r²SCAN+rVV10 predicts that the band of the Si-O stretch of OH bonded to Ru and Si (one mode per cell) at the reacting site after the step O-H* + Ru(EtCp)(dmpd) → O-Ru(dmpd)* + EtCpH (dmpd = 2,4-dimethylpentadienyl) on OH-terminated α-cristobalite SiO<sub>2</sub>(101) with 4.9 single Si-OH groups per nm² (supercell cross-section 1.6 nm²) (remark: not checked against measurements; the product may have lower forms) has an I<sub>IR</sub> per cell (E ⊥ surface) of 34 km/mol.
r²SCAN+rVV10 predicts that the band of the umbrella of CH3 bonded to N (one mode per cell) at the reacting site after the step NMe2* → NMe* + CH3* (earlier: NMe2 is adsorbed alone) on pristine Mo(110) (supercell cross-section 1.1 nm²) (remark: not checked against measurements; the product may have lower forms) has an I<sub>IR</sub> per cell (E ⊥ surface) of 2.7 km/mol.
PBEsol gives the band of the twist of CH2 bonded to C and N (mixed with the rock of CH3 bonded to C; the lower in wavenumber of 2 such; one mode per cell) at the reacting site before the step O-H* + O-SiH2(NEt2)* → (O)2SiH2* + HNEt2 (earlier: SiH2(NEt2)2 binds at O-H and loses NEt2 as HNEt2) on amorphous InGaZnO4 with 6.9 OH per nm² (1.2 nm² cell) (remark: not checked against measurements; one small patch, and a learned potential made the glass) an I<sub>IR</sub> per cell (E ⊥ surface) of 3.5 km/mol.
rev-vdW-DF2 gives the band of the rock of CH3 bonded to Si (mixed with the antisymmetric Si-C stretch of CH3 bonded to Si; the 2nd highest in wavenumber of 3 such; 2 modes per cell) at the reacting site after the step N-H* + SiMe3(NMe2) → N-SiMe3* + HNMe2 on β-Si<sub>3</sub>N<sub>4</sub>(10-10) with 4.5 NH<sub>2</sub>/nm² and 4.5 NH/nm² (supercell cross-section 1.3 nm²) (remark: not checked against measurements; the product may have lower forms) an I<sub>IR</sub> per cell (E ⊥ surface) of 5.7 km/mol.
PBEsol predicts that the band of the bend of SiH bonded to C and two Si (mixed with the C-Si stretch of SiH2 bonded to C and Si; skeletal bend at C bonded to four Si; the highest in wavenumber of 3 such; one mode per cell) at the reacting site after the step Si2H6(g) → Si2H5* + H* (at the two atoms of one dimer (bare Si and bare C)) on clean Si(001)-2×1 (2.4 nm² cell) (remark: not checked against measurements; the product may have lower forms) has an I<sub>IR</sub> per cell (E ⊥ surface) of 11 km/mol.
r²SCAN+rVV10 predicts that the band of the symmetric Mo-F stretch of F bonded to Mo (one mode per cell) at the reacting site after the step O-H* + MoF6 → O-MoF5* + HF on hydroxylated monoclinic HfO2(-111), with 2.3 terminal OH and 2.3 bridging OH per nm² (1.3 nm² cell) (remark: not checked against measurements; other bonds also changed, which the equation doesn't show; the product may have lower forms) has an I<sub>IR</sub> per cell (E ⊥ surface) of 70 km/mol.
rev-vdW-DF2 predicts that the band of the rock of CH3 bonded to N (the 4th highest in wavenumber of 4 such; 5 modes per cell) at the reacting site after the step SiMe2(NMe2)2 → SiMe2(NMe2)* + NMe2* on bare α-Al2O3(0001) (1.4 nm² cell) (remark: not checked against measurements; other bonds also changed, which the equation doesn't show; the product may have lower forms) has an I<sub>IR</sub> per cell (E ⊥ surface) of 2.5 km/mol.
r²SCAN+rVV10 gives the band of the umbrella of CH3 bonded to Ru and Si (2 modes per cell) at the reacting site before the step SiMe3* → SiMe2* + Me* (earlier: SiMe3(NMe2) dissociates at its bond to NMe2) on pristine Ru(0001) (supercell cross-section 1.0 nm²) (remark: not checked against measurements) an I<sub>IR</sub> per cell (E ⊥ surface) of 1.8 km/mol.
PBEsol gives the band of the bend of NH bonded to three Al (the highest in wavenumber of 3 such; one mode per cell) at the reacting site after the step N-H* + N-Hf(NH2)3* → (N)2Hf(NH2)2* + NH3 (earlier: HfCl4 binds at N-H and loses Cl as HCl, then NH3 replaces the grafted group's Cl with NH2, releasing HCl (three times)) on AlN(10-10) slab with a single H adsorbed on every top-layer N and a single NH<sub>2</sub> on every top-layer Al (supercell cross-section 0.9 nm²) (remark: not checked against measurements; the product may have lower forms) an I<sub>IR</sub> per cell (E ⊥ surface) of 0.0 km/mol.
PBEsol gives the band of the rock of CH3 bonded to N (mixed with the rock of CH3 bonded to C; N-C stretch of CH2 bonded to C and N; the higher in wavenumber of 2 such; 6 modes per cell) at the reacting site after the step Hf(NEtMe)4 → Hf(NEtMe)3* + NEtMe* on bare buckled-dimer Ge(100)-p(2×2) surface (supercell cross-section 1.3 nm²) (remark: not checked against measurements; another conformer than in r2SCAN+rVV10; the product may have lower forms; rough, from few k-points) an absolute IR intensity A per cell (E ∥ surface, both directions summed) of 370 km/mol.